First-principles data

When NaFeO6Br (P312) is calculated with PBEsol+DMFT, the theoretical band gap is 0.44 eV.